Calculated properties

tetragonal VRuCo₂ [#123] was studied in vdW-DF-cx (remark: doubtful: it includes the strain energy of another functional's geometry), where its ΔEf equals -0.19 eV/atom. monoclinic Ta₇VC₄ [#6] was studied in r²SCAN, where its ΔEf equals -0.68 eV/atom.